Task: estimate the HISS+SOC result for the (100) surface plane of BaSrSi (Pnma) (4.2 Å film).
Answer: calculated electronic band gap 0.47 eV